Formula  Case  Functional  Remark  Activation barrier relative to the adsorbed reactant [eV]
surface reaction HCOOH_ads → CHOH_ads + O_ads on Ir(111) with 3.9 × 10¹⁴ cm⁻² of preadsorbed CO  lateral cell area: 1.03 nm²  RPBE//rev-vdW-DF2  the reactant is unbound in this method, so this means little  1.27
reaction RhCp(CO)2* → RhCp(CO)* + CO* on Rh(100)  -  r²SCAN+rVV10//rev-vdW-DF2  the same calculation in rev-vdW-DF2 missed its lab check; an adsorbate's ring lies on the surface, and has nearly left its metal  0.13